When the BaSr2Pd2 (100) surface (space group Cmc21, No. 36) (8.9 Å film) is calculated with SevenNet-0 (machine-learned potential), the surface energy σ is 0.35 J/m2.
We ran r²SCAN on the ordered Rb0.5K0.5PtO2 (010) surface (space group Amm2, No. 38) (7.1 Å film) and found that its surface energy σ is 0.21 J/m2.
When the RbAu2PSe4 (001) surface (space group I222, No. 23) (13.1 Å film) is calculated with TM (remark: doubtful: it includes the strain energy of another functional's geometry), the surface energy σ is 0.19 J/m2.
We ran PET-OMat-S+D3(BJ) (machine-learned potential) on the (110) surface of chalcopyrite GaAlAs2 (space group I-42d) (18.0 Å film) and found that its surface energy σ is 0.89 J/m2.
When the W2Mo9 (100) surface (space group C2/m, No. 12) (9.6 Å film) is calculated with DFT-LDA (remark: doubtful: it includes the strain energy of another functional's geometry), the surface energy σ is 3.69 J/m2.
When the SrMgGaGe2 (100) surface (space group I-4m2, No. 119) (6.5 Å film) is calculated with HSE (remark: doubtful: it includes the strain energy of another functional's geometry), the surface energy σ is 0.78 J/m2.
We ran DFT-LDA on the (110) surface of Pd8Sn (space group I4/mmm) (11.7 Å film) (remark: doubtful: it includes the strain energy of another functional's geometry) and found that its surface energy σ is 2.08 J/m2.
We ran GGA-PBEsol on the IrIn (010) surface (space group C2/m, No. 12) (4.4 Å film) and found that its surface energy σ is 1.30 J/m2.
We ran HSE on the ScGeTaO6 (100) surface (space group P42nm, No. 102) (9.3 Å film) and found that its surface energy σ is 1.05 J/m2.
We ran r²SCAN on the (100) surface of LaCoAs2 (space group P4/nmm) (11.7 Å film) (remark: doubtful) and found that its surface energy σ is 0.94 J/m2.
We ran PET-MAD-S 1.6 (machine-learned potential) on the Sc2O (11-20) surface (space group P-3m1, No. 164) (6.4 Å film) and found that its surface energy σ is 1.20 J/m2.
When the Ir2Rh (001) surface (space group I41/amd, No. 141) (5.7 Å film) is calculated with optB88-vdW (remark: doubtful: it includes the strain energy of another functional's geometry), the surface energy σ is 2.93 J/m2.
We ran r²SCAN on the Mg3Si2 (100) surface (space group P43212, No. 96) (5.2 Å film) and found that its surface energy σ is 0.74 J/m2.
We ran r²SCAN on the ordered Cd0.6Hg0.4S0.8Se0.2 (100) surface (space group I-4m2, No. 119) (4.2 Å film) and found that its surface energy σ is 0.29 J/m2.
When the Y2Pt2In3 (001) surface (space group C2/m, No. 12) (13.6 Å film) is calculated with GGA-PBEsol, the surface energy σ is 1.12 J/m2.
When the B5PAs2Sb2 (010) surface (space group Imm2, No. 44) (5.2 Å film) is calculated with r2SCAN+SOC (remark: doubtful: it includes the strain energy of another functional's geometry), the surface energy σ is 1.42 J/m2.
We ran GGA-PBEsol on the (110) surface of Ti5In4Ga (space group P4/mmm) (8.3 Å film) and found that its surface energy σ is 1.46 J/m2.
We ran HISS on the CdAlSbS (11-20) surface (space group R3m, No. 160) (10.6 Å film) (remark: doubtful: it includes the strain energy of another functional's geometry) and found that its surface energy σ is 0.50 J/m2.
We ran GGA-PBEsol on the (0001) surface of Pd2TeSe6 (space group P-31m) (19.4 Å film) and found that its surface energy σ is 0.26 J/m2.
When the NbMo2 (110) surface (space group I4/mmm, No. 139) (13.4 Å film) is calculated with HSE (remark: doubtful: it includes the strain energy of another functional's geometry), the surface energy σ is 3.08 J/m2.
When the ThPtIn (10-10) surface (space group P-62m, No. 189) (13.0 Å film) is calculated with PET-OMat-S (machine-learned potential), the surface energy σ is 1.24 J/m2.
We ran GGA-PBEsol on the Zr2TaSiC4 (11-20) surface (space group P3m1, No. 156) (5.1 Å film) and found that its surface energy σ is 1.77 J/m2.
When the Sc2HfB6 (10-10) surface (space group P6/mmm, No. 191) (14.1 Å film) is calculated with HSE12 (remark: doubtful: it includes the strain energy of another functional's geometry), the surface energy σ is 3.38 J/m2.
We ran PET-OMAD-S (machine-learned potential) on the Al2B2N3As (010) surface (space group Cm, No. 8) (6.6 Å film) and found that its surface energy σ is 1.08 J/m2.